Calculated properties

germanium at the Σ17 (530)[001] symmetric tilt boundary of bcc Mo (1 solute atom per 0.87 nm²) was studied in RPBE (remark: only its sign in r2SCAN was checked against measurements), where its change in ideal work of separation per segregant atom, Rice-Wang thermodynamic model, segregant remaining at its as-fractured site (negative if embrittling) equals -1.43 eV.